compound & space group & case & theory & remark & result & experiment \\
\hline
NiNb2S4Se2 & C2/m & - & HSE06+D3(BJ) & - & computed energy band gap 0.0 eV & - \\
Hf$_{3}$Si$_{2}$ & P4/mbm & substitutional Pd on the Si site (Pd$_{\mathrm{Si}}$), 1-in-12 replacement & r2SCAN+SOC & doubtful: it includes the strain energy of another functional's geometry & substitution energy 1.3 eV & - \\
Fe3In & P63/mmc & (0001) surface, 8.4 Å film & WC & - & magnetic moment 1.8 μB/atom & - \\
SnAuPt$_{6}$ & P4/mmm & - & DFT-HSE06 & - & density of states N(E) averaged over approximately E$_{F}$ ± 0.4 eV 0.696 states/eV per atom & - \\
Sc$_{2}$K$_{2}$As$_{2}$O & I4/mmm & substitutional Sr on the K site (Sr$_{\mathrm{K}}$), 1-in-10 replacement & PET-MAD-S 1.6 (machine-learned potential) & - & substitution energy -1.3 eV & - \\
ordered VSnS$_{2.5}$Se$_{1.5}$ & Cm & ultrathin sheet, layer count 2 & HSE06+D3(BJ) & - & computed energy band gap 0.0 eV & - \\
ordered Sc$_{0.5}$Ga$_{0.25}$Al$_{0.25}$N & Pm & substitutional Zn on the Ga site (Zn$_{\mathrm{Ga}}$), 1-in-4 replacement & DD-RSH-CAM & - & computed E$_{LUMO}$ − E$_{HOMO}$ 2.295 eV; net μ$_{spin}$ per cell 1 μB; highest spin moment of any atom 0.625 μB & - \\
Ti3NbAl8 & Cm & - & DFT-r2SCAN & - & atomic volume 16 Å³ per atom & - \\
ordered Sn$_{0.1875}$Si$_{0.8125}$ & Pm & substitutional Bi on the Sn site (Bi$_{\mathrm{Sn}}$) (site 2 of 3), 1-in-6 replacement & DFT-HSE06 & doubtful: it includes the strain energy of another functional's geometry & substitution energy 1.1 eV & - \\
(10$\bar{1}$0) ZnLaMg surface & P$\bar{6}$2m & 12.7 Å thin film & DFT-PBEsol & doubtful & density of states N(E) averaged over approximately E$_{F}$ ± 0.2 eV 1.051 states/eV per atom & - \\
Ag2SiAs2 & I-42d & - & DFT-r2SCAN & - & E$_{form}$ 0.0 eV/atom & - \\
Ga$_{6}$Te$_{5}$Se & Cm & ultrathin sheet, layer count 2 & TASK & - & computed energy band gap 2.1 eV & - \\
(111) PdFr$_{2}$Br$_{6}$ surface & Fm$\bar{3}$m & 6.2 Å thin film & DFT-HSE06 & - & computed energy band gap 2.2 eV & - \\
NbZr$_{3}$HfN$_{5}$ & I4mm & - & r2SCAN+D3(BJ)+SOC & - & density of states N(E) averaged over approximately E$_{F}$ ± 0.4 eV 0.344 states/eV per atom & - \\
(100) Ta$_{2}$CuO$_{6}$ surface & Imm2 & 8.5 Å thin film & DFT-HSE06 & - & computed energy band gap 2.9 eV & bulk Ta2CuO6 (phase not stated): band gap 2.4 eV \\
In3P2As & P63mc & (10-10) surface, 10.9 Å film & DFT-PBEsol & - & E$_{vac}$ − E$_{VBM}$ 5.0 eV & - \\
Ba2H2Br3Cl & Pm & - & PET-MAD-S 1.6 (machine-learned potential) & - & arithmetic mean of the Voigt and Reuss shear moduli 10.77 GPa; Young's modulus (Voigt–Reuss–Hill average) 28.58 GPa; highest zone-center phonon frequency of the computed cell 4428 1/cm; ΔE$_{mix}$ vs. P2/m BaHBr$_{2}$ and P2/m BaHCl$_{2}$ 6.868 meV/atom; isotropic Poisson ratio (VRH) 0.327; polycrystalline P-wave velocity 3.200 km/s & - \\
Zn$_{3}$PtBa & I4mm & neutral Zn vacancy (V$_{\mathrm{Zn}}$) (5-fold site), 25-atom host supercell, chemical potentials taken from the elemental phases & DFT (LDA) & doubtful: it includes the strain energy of another functional's geometry & E$_{f}$ 0.5 eV & - \\
Ga$_{7}$PSb$_{6}$ & P1 & neutral Ga vacancy (V$_{\mathrm{Ga}}$) (site 6 of 7), 28-atom host supercell & DFT-HSE06 & - & computed largest E$_{g}$ near the Fermi energy 0.290 eV; computed E$_{LUMO}$ − E$_{HOMO}$ 0.000 eV & - \\
Y$_{8}$NSe$_{3}$S$_{3}$ & R$\bar{3}$m & neutral Y vacancy (V$_{\mathrm{Y}}$) (5-fold site), 30-atom host supercell, chemical potentials taken from the elemental phases & DFT (LDA) & doubtful: it includes the strain energy of another functional's geometry & E$_{f}$ 2.3 eV & - \\
(001) WTi$_{3}$ surface & Cmcm & 8.8 Å thin film & DFT-PBEsol & - & density of states N(E) averaged over approximately E$_{F}$ ± 0.2 eV 1.505 states/eV per atom & - \\
Cu$_{3}$Au$_{8}$ & C2/m & neutral interstitial H (H$_{\mathrm{i}}$), supercell size: 33 atoms, chemical potential limit: Cu-rich & DFT-PBEsol & - & E$_{f}$ 0.5 eV & - \\
V2MnPd8 & - & (100) film, about 13 Å thick (on the ordered crystal's own axes), with Ag for the outermost Pd & DFT-PBEsol & doubtful & mean nearest-neighbor separation 2.574 Å; thickness between the outermost atoms 11.96 Å; nearest-neighbour separation between a substitutional atom and the host film 2.718 Å & - \\
TiHfN$_{2}$O & I4mm & substitutional vanadium on the Ti site, 1-in-5 replacement & DD-r2SCANH & - & computed E$_{LUMO}$ − E$_{HOMO}$ 1.881 eV; net μ$_{spin}$ per cell 1 μB; highest spin moment of any atom 0.945 μB & - \\
Al$_{3}$ZnRu$_{2}$ & P4/mmm & substitutional Li on the Zn site (Li$_{\mathrm{Zn}}$), 1-in-4 replacement & DFT-PBEsol & - & substitution energy -0.1 eV & - \\
ordered HfPtS$_{1.5}$Se$_{2.5}$ & Cm & - & PET-OMat-S+D3(BJ) (machine-learned potential) & - & arithmetic mean of the Voigt and Reuss shear moduli 21.60 GPa; Young's modulus (Voigt–Reuss–Hill average) 55.15 GPa; isotropic Poisson ratio (VRH) 0.276 & - \\
Ga$_{2}$NiRuLa & P4/nmm & neutral Ga vacancy (V$_{\mathrm{Ga}}$) (4-fold site), 30-atom host supercell, chemical potentials taken from the elemental phases & optB88-vdW & doubtful: it includes the strain energy of another functional's geometry & E$_{f}$ 1.6 eV & - \\
(111) Sr surface & Im$\bar{3}$m & 8.1 Å thin film & DFT-r2SCAN & - & mean nearest-neighbor separation 4.047 Å; height difference between the highest and lowest nuclei in the film 6.730 Å; shortest interatomic distance 3.910 Å & - \\
Al4P2AsSb & P3m1 & - & MACE-MPA-0 (machine-learned potential) & - & C44 32.03 GPa; isotropic Poisson ratio (VRH) 0.308; empirically predicted hardness H$_{V}$ 5.190 GPa; polycrystalline P-wave velocity 6.168 km/s; aggregate shear-wave velocity V$_{S}$ 3.250 km/s; θ$_{D}$^el 378.3 K & - \\
ordered ZrAgSi$_{1.25}$Ge$_{0.75}$ & I$\bar{4}$2m & - & SOGGA & doubtful: it includes the strain energy of another functional's geometry & E$_{form}$ -0.5 eV/atom & - \\
AlZnNb$_{4}$C$_{2}$ & P$\bar{6}$m2 & neutral Nb vacancy (V$_{\mathrm{Nb}}$) (site 1 of 2), 32-atom host supercell, chemical potentials taken from the elemental phases & PET-OMAD-S (machine-learned potential) & - & E$_{f}$ 4.1 eV & - \\
Cd2BiSbAs2O10 & P1 & - & DFT-r2SCAN & - & hole effective mass (harmonic mean over directions) 1.634 mₑ; optical transition energy (median) 7.820 eV; ΔE$_{mix}$ vs. P$\bar{1}$ CdBiAsO$_{5}$ and P$\bar{1}$ CdSbAsO$_{5}$ -2.356 meV/atom & - \\